Calculated properties

crystal	case	functional	remark	quadrupole coupling C_Q of ¹⁷O [MHz]
amorphous In-Ga-Zn-O (In:Ga:Zn = 1:4:1)	O atom (bonded to 1 In and 2 Ga; 1.71 Å from the defect) at interstitial H (charge +1; as a hydroxyl; nearest metals Ga at 2.4 Å, Ga at 2.5 Å, Ga at 2.6 Å, Ga at 2.6 Å and In at 2.7 Å)	LAK on r²SCAN geometries	such values missed their lab check; a learned potential made the glass	4.35